Simulation summary

According to GGA-PBEsol, tetragonal YPt₂Pd in P4/mmm, No. 123 has an electron-phonon resistivity at 300 K of 13.5 micro-ohm cm.
According to GGA-PBEsol, orthorhombic IrAgCu₂Al₄ in Cmm2, No. 35 has an electron-phonon resistivity at 300 K of 27.7 micro-ohm cm.
At the GGA-PBEsol level, HfZrZn2 in P4mm shows an electron-phonon resistivity at 300 K of 30.9 micro-ohm cm.
At the r²SCAN level, Mg2AlSn in I4/mmm shows an electron-phonon resistivity at 300 K of 7.5 micro-ohm cm.
According to r²SCAN, tetragonal WPtRu in P4/nmm, No. 129 (remark: doubtful) has an electron-phonon resistivity at 300 K of 12.2 micro-ohm cm.
At the r²SCAN level, tetragonal BaTi₂P₂ in I4/mmm, No. 139 shows an electron-phonon resistivity at 300 K of 41.5 micro-ohm cm.
At the r²SCAN level, tetragonal ZrTi₂TaGe₂ in P4mm, No. 99 shows an electron-phonon resistivity at 300 K of 32.4 micro-ohm cm.
According to r²SCAN, orthorhombic ScAu₄In in Cmmm, No. 65 has an electron-phonon resistivity at 300 K of 15.7 micro-ohm cm.
According to r²SCAN, TaRh2Ru in P4/mmm (on the lattice of TaRh2Ni) has an electron-phonon resistivity at 300 K of 9.6 micro-ohm cm.
According to GGA-PBEsol, tetragonal SrAuSn in P4/nmm, No. 129 (using the SrRhSn cell parameters) has an electron-phonon resistivity at 300 K of 92.7 micro-ohm cm.
At the GGA-PBEsol level, Mo2W3C5 in Amm2 shows an electron-phonon resistivity at 300 K of 9.8 micro-ohm cm.
At the GGA-PBEsol level, hexagonal TaNiGa in P-62m, No. 189 (remark: doubtful) shows an electron-phonon resistivity at 300 K of 239.9 micro-ohm cm.